Calculated properties

Calculations on ordered Mn-for-Cu substitution (1 per 16 Cu sites) in Cu in Fm3̄m (neutral Cu₁₅Mn cell with Im-3m symmetry, [110] tension, lateral contraction and shears free to relax) with GGA-PBEsol (remark: not checked against measurements; earlier instabilities weren't tested) yield an ideal tensile strength (first maximum of the true stress) of 5.39 GPa, an ε_eng at peak tensile stress of 7.5 % and a relative change in ideal tensile strength (ITS) compared with the undoped material of -5.0 %.
Calculations on Mg on C's site next to a vacancy of C in C in Fd-3m (charge -3, spin 1/2, about Ci symmetry, nucleus: C with 4 C at 1.53 to 1.55 Å, 3.86 Å from the atom with the most spin, mean of 2 alike) with HSE06 yield an isotropic ¹³C hyperfine coupling constant of 6.91 MHz, an axial component b of the carbon-13 hyperfine tensor (A∥ = a + 2b) of 1.46 MHz, a Voronoi spin population of the atom of 0.009 electrons, a site-projected net spin of s character (PAW sphere) of 0.001 electrons and a p-projected spin magnetization within the atom's PAW sphere of 0.006 electrons.
Calculations on gaseous Ir(CH3)2F4 with ωB97M-V//ωB97X-D3(BJ) yield a ground-state multiplicity of 2.
With PBEsol ΔSCF on r2SCAN geometries, we obtain for an added Al atom (bonded to 6 O at 1.89 to 2.11 Å; 2.1 Å into the amorphous Al2O3 from the electrode's outer plane) at Al on N's site (2.1 Å into the amorphous Al2O3 from the electrode's outer plane) in a stack of amorphous Al2O3 between TiN(001) electrodes with 5.2 more O per nm² (remark: atoms' shifts narrowly missed their lab check; one small model of the interface; the stack has a lower, rebuilt form; includes a wider rearrangement of the stack; atoms move off their sites; the oxide's binding energies are probably too high) an Al 2p CEBE (zero at E_F, scale calibrated to one measured line) of 75.37 eV.
With CCSD(T)//ωB97X-D3(BJ), we obtain for the gas-phase dissociative ionization e⁻ + SnMe3(NSi2H6) → SnMe2(NSi2H6) + CH3⁺ + 2 e⁻ (remark: not checked against measurements) a thermochemical reaction threshold ΔE(0 K) of 12.79 eV.
Calculations on the reaction Si-H + HCl → Si-Cl + H2 of one molecule with one Si-H bond in hydrogenated amorphous silicon, with 10% H (modelled as H12Si108) (at one 1.5 Å bond picked as typical, with the attacked Si bonded to H at 1.50, Si at 2.38, Si at 2.39 and Si at 2.41 Å, and the leaving H to 1 Si, in the product) with r2SCAN+rVV10 (remark: a learned potential made the glass) yield a distance between the attacked Si and the Cl of the molecule of 2.13 angstrom.
With rev-vdW-DF2//r2SCAN+rVV10, we obtain for the reaction In-O-H* + AlMe3 → In-O-AlMe2* + CH4 (next cycle's ligand exchange; following O-H* + InMe3 → O-InMe2* + CH4 and then O-InMe2* + H2O → O-InMe(OH)* + CH4 and then O-InMe(OH)* + H2O → O-In(OH)2* + CH4; the grafted In is bonded to one O and one OH of the surface) on α-cristobalite SiO₂(101) surface with 4.9 single silanol groups/nm² (simulation box cross-sectional area: 1.63 nm2) (remark: r2SCAN+rVV10 missed its lab check on barriers; the barrier counts from a state in which a bond has already changed; the starting surface has a lower form) a ΔE_TS (vs. separated reactants) of -1.08 eV and a reverse activation barrier from an intermediate of 1.40 eV.
Calculations on gaseous VCl3(NHtBu) (name: (tert-butylamido)trichlorovanadium) with ωB97X-D3(BJ) yield a Hirshfeld charge q(V) of 0.36 e, a lowest Hirshfeld (stockholder) charge at any one chlorine centre of -0.16 e, a most positive Hirshfeld charge on a single Cl atom of -0.15 e, a Hirshfeld charge on the tert-butylamido ligand of 0.10 e, a Hirshfeld ρ_s(V) of 1.02 and a lowest Hirshfeld spin population among the chlorine atoms of 0.01.
Calculations on the (0001) surface of hexagonal (P-3m1) La2O3 (Δμ_H2O = -1.0 eV (vs. the gas-phase H2O molecule, 0 K), most stable termination identified) with r2SCAN+rVV10 (remark: not checked against measurements) yield a surface energy per unit area of 0.97 J m⁻² and a water uptake per unit area of 0 H2O per nm².
With r2SCAN+rVV10, we obtain for V_O at the 180° domain wall parallel to (010) in the polar orthorhombic Pca2₁ phase of HfO₂ (with the tetragonal pattern kept and the polar layers in register, at +1% biaxial strain across the polar axis, charge +2, defect at (0.25, 0.75, 0.25) of the non-polar parent's cell, 3-fold O site, one defect per 53 Å² of wall, wall moving with oxygen staying in its cation tetrahedron) (remark: not checked against measurements) a total barrier to moving the same area of domain wall with no defect present of 0.315 eV.
Calculations on Al(Ge)–Si(Ge) in argutite (GeO₂) (charge 0, spin 1/2, about Cs symmetry, nucleus: Si with 6 O at 1.75 to 1.94 Å, part of the defect, 1.94 Å from the atom with the most spin) with HSE06 (remark: the isotropic part lacks core polarization) yield a smallest-magnitude principal value of the ²⁹Si hyperfine tensor of 14.0 MHz, an intermediate-magnitude principal value of the ²⁹Si hyperfine tensor of 15.0 MHz and a largest-magnitude principal value of the ²⁹Si hyperfine tensor of 15.1 MHz.
With HSE06 ΔSCF, we obtain for an Al atom (bonded to 5 O at 1.81 to 2.11 Å; 2.0 Å from the defect's centre; 2.5 Å into the amorphous Al2O3 from the interface) at an O vacancy (charge 0; 1.9 Å into the amorphous Al2O3 from the interface) in a stack of amorphous Al2O3 on amorphous InGa3Zn2O8 (remark: atoms' shifts narrowly missed their lab check; one small model of the interface; the frozen core made Al's shifts 12% off in test molecules) a XPS binding-energy shift of Al 2p from the same atom's defect-free value of 0.60 eV.
Calculations on Li in solid solution in hexagonal HfB₂ in P6/mmm (Δμ_i ≤ 0 and vacancy E_f ≥ 0 as the only bounds on the rich limits, no limits from other compounds) with r²SCAN (remark: this method missed its lab check; may not be converged with the cell's size; this route is in doubt) yield an equilibrium activation energy Q for diffusion via Hf vacancies in the Hf-rich limit, measured from its lowest-energy site of 10.14 eV and a Q (V_Hf mechanism, equilibrium, B-rich, from the most stable site) of 6.93 eV.
With r2SCAN on HSE06 geometries, we obtain for Ca(Ga)–Fe(Ga) in alpha-GaN (charge -1, spin 5/2, about Cs symmetry, nucleus: Ga with 4 N at 1.94 to 1.96 Å, 3.19 Å from the atom with the most spin, mean of 2 alike) a C_Q(⁶⁹Ga) of -2.58 MHz and a Voronoi spin population of the atom of 0.010 electrons.
Calculations on gaseous GaMe3(C2H4) (name: (ethylene)trimethylgallium) with binary-encounter-Bethe (BEB) theory on G0W0 levels//ωB97X-D3(BJ) (remark: not checked against measurements) yield an electron-impact TICS at 10 eV of 0.158 Å², an electron-impact TICS at 12 eV of 0.860 Å², an electron-impact TICS at 15 eV of 2.79 Å², an electron-impact TICS at 20 eV of 7.12 Å², an electron-impact TICS at 30 eV of 13.3 Å² and an electron-impact TICS at 50 eV of 18.0 Å².
Calculations on O on N's site next to Zr on Al's site in wurtzite AlN in P63mc (charge +1, spin 1/2, about Cs symmetry, nucleus: Al with 4 N at 1.86 to 1.90 Å, 3.19 Å from the atom with the most spin, mean of 2 alike) with r2SCAN on HSE06 geometries (remark: the isotropic part lacks core polarization) yield an isotropic ²⁷Al HFCC of 16.5 MHz and a ²⁷Al anisotropic hyperfine constant b (A∥ = a + 2b) of 1.22 MHz.
Calculations on a bilayer of ZrSSe (S-Zr-Se from the bottom) in AbC CbA stacking (stacking written from the bottom layer up, anion sites capitalized) with LDA (remark: not checked against measurements) yield an energy referenced to the AbC AcB stacking order of 48.66 meV per unit cell, a distance from the top atomic plane of the lower layer to the bottom atomic plane of the upper layer of 3.376 angstrom and an electrostatic potential jump from the vacuum below to the vacuum above of -206.9 mV.
With binary-encounter-Bethe (BEB) theory on Hartree-Fock orbitals with an ωB97M-V threshold, we obtain for gaseous HSO2 (name: hydridodioxosulfur) (remark: this method missed its lab check) a maximum total electron-impact ionization cross section of 5.47 Å².
Calculations on Se_N at an interfacial N dangling bond with Si2Ga back-bonds in Si₃N₄ on the polar faces of GaN (1.4 Å from the Ga-face GaN (0001) interface (interface 1) into the amorphous Si₃N₄) with HISS (remark: one site in one model; shallow levels aren't counted) yield an equilibrium defect charge state across the full band gap of GaN of 0.00 e.
Calculations on an ordered monolayer of the phosphonic acid C8H19O3P (R-PO(OH)2 → RPO3H* + ½ H2, R = octyl) on bare Rh(111) (3.22 molecules per nm², 1 per cell) with optB88-vdW on rev-vdW-DF2 geometries (remark: not checked against measurements) yield a ΔE_rxn per molecule (vs uncoated surface + gas, negative if favourable) of -2.42 eV.
With harmonic transition-state theory on RPBE//rev-vdW-DF2, we obtain for Al(CH₃)₃* → Al(CH₃)₂* + CH₃* on Al-terminated Al₃Ti(110) with 17.1 preadsorbed Al atoms/nm² (slab area 1.4 × 10⁻¹⁴ cm² per cell) (remark: the surface itself rearranges; the reactant is unbound in this method, so this means little) a log₁₀ of the forward rate constant k_f (s⁻¹) at 200 °C of 11.7, a log₁₀ of the forward rate constant k_f (s⁻¹) at 300 °C of 12.0 and a log₁₀ of the forward rate constant k_f (s⁻¹) at 400 °C of 12.1.
Calculations on the solution-phase equilibrium [Y(C₆H₆O₇)(H₂O)₅]⁺ ⇄ [Y(C₆H₅O₇)(H₂O)₅] + H⁺ (solvent: water) (ligand, in any protonation state: citrate) with LC-ωPBE-D3(BJ)/SMD//B3LYP-D4 with no outer waters and a literature proton hydration energy (remark: the same calculation in ωB97M-V/SMD missed its lab check; the method's mean absolute error on like measurements is 4.1 log units) yield a −log₁₀ K_a (T = 25 °C) of 3.9.
With HSE06, we obtain for the Ni(Ga) defect in 3C-GaP (overall spin moment 3 μB when the defect charge is 0, 2 μB when it is -1) (remark: such barriers missed their lab check, and real ones can be far lower) a Marcus barrier for hole capture in charge state -1 of 0.04 eV.
Calculations on interstitial H near the interface of SiO2 on the polar faces of Al0.25Ga0.75N (3.6 Å into the amorphous SiO2 from interface 2, the N face, (000-1), of Al0.25Ga0.75N against SiO2, bonded to 1 O at charge +1, bonded to 1 Ga at charge -1) with HSE06 (remark: one site in one model; includes a wider rearrangement of the stack; this method missed its lab check) yield a (+1/-1) charge transition level above the VBM of Al₀.₂₅Ga₀.₇₅N of 3.30 eV, a conduction band minimum of Al₀.₂₅Ga₀.₇₅N minus the (+1/-1) charge transition level of 0.42 eV, a +1/-1 CTL referenced to the VBM of amorphous SiO₂ of 4.15 eV and a (+1/-1) charge transition level below the CBM of amorphous SiO₂ of 3.32 eV.
With r2SCAN+rVV10, we obtain for the band of the twist of SiH2 bonded to two Ge (one mode per cell) at the reacting site before the step SiH2* → Si* + H2(g) (bridging the two atoms of one dimer (Ge and Ge)) on otherwise H-covered Si(001)-2×1, with its top layer of Ge (2.4 nm² cell) a harm. freq. of 574 cm-1 and a harmonic frequency with H replaced by D of 410 cm-1.
With r2SCAN+rVV10, we obtain for Ni on Al's site in GaAlSb2 in P-4m2 (an ordered alloy) a QTAIM charge of the Ni atom with the defect in the 0 charge state of 0.04 e, a QTAIM charge of the Ni atom with the defect in the -1 charge state of 0.02 e and a QTAIM charge of the Ni atom with the defect in the -2 charge state of -0.11 e.
Calculations on inward transport of atomic nitrogen at the silicon-terminated (112) facet of WSi₂ in its tetragonal form (N coverage 4.8 nm⁻² (4 per cell), least strongly bound atom, lowest-energy subsurface site at depth ≤ 2.15 Å → lowest-energy site at depth 2.15–4.3 Å, others stay on the surface) with r2SCAN+rVV10 on rescaled rev-vdW-DF2 geometries (remark: not checked against measurements; not the effective barrier, as the route passes a lower minimum that would trap the atom) yield an energy of the saddle point relative to the starting site, without zero-point energy of 2.18 eV.
Calculations on the Al(Sc) defect in cubic Sc₂O₃ in Ia3̄ (scandium site having 6 oxygen neighbours, mean distance 2.12 Å, excess of spin-up over spin-down worth 0 μB at charge 0 and 1 μB at charge -1) with DD-r2SCAN yield a configuration coordinate displacement ΔQ for the 0/-1 transition of 2.10 amu^½ Å and a peak atomic displacement for the 0/-1 charge-state pair of 0.15 angstrom.
With DD-r2SCAN, we obtain for the Sr(Zr) defect in monoclinic ZrO₂ (overall spin moment 1 μB when the defect charge is +1, 0 μB when it is 0) (remark: the same atoms are lower as another defect; such values missed their lab check) an effective phonon energy ħΩ in charge state +1, along the +1/0 configuration coordinate of 31 meV, a lattice relaxation energy in charge state 0, starting from the relaxed structure of charge state +1 of 1.49 eV, a S_HR in charge state 0, from the geometry of charge state +1 of 40, an effective phonon energy ħΩ in charge state 0, along the +1/0 configuration coordinate of 33 meV and a PL band width W(0 K) for electron capture by the +1 state of 0.59 eV.
Calculations on a wurtzite-phase Al₀.₇₅Sc₀.₂₅N(0001) layer between two vanadium (110) contacts held at the same potential (8 layers of cations, ordered alloy, minority-cation zigzag chains, bcc V electrode at the film's in-plane lattice constant, monodomain) with spin-polarized r2SCAN+rVV10 on geometries relaxed without spin (remark: the same calculation in r2SCAN+rVV10 missed its lab check; the electrode is strained by up to 5.3%; an interface reacted; includes any change in the interface's bonding) yield an electron barrier with polarization pointing away from the electrode minus that with it pointing toward the electrode of -0.59 eV.
With r2SCAN on r2SCAN+rVV10 geometries, we obtain for the adsorbed product of the step O-AlEt2* + H2O2 → O-AlEt(OEt)* + H2O (earlier: AlEt3 monomer binds at O-H and loses Et as C2H6) on hydroxylated α-Al2O3(0001), with 15.3 bridging OH per nm² (coverage 0.73 per nm²) (remark: the product may have lower forms) an adsorbate-induced vacuum level shift relative to the adsorbate-free surface of 0.57 eV.
With B3LYP-D4/C-PCM, we obtain for the intermediate in the aqueous cleavage of the Si-C bond of Si(OH)F2-CH2SiH3 (a cluster model of SiC or SiCO) by water (helped by NH3) (3 further explicit waters, etchant at 1 mol/L, associative path; at this point: adduct) a Si–C distance to the leaving group of 1.873 angstrom.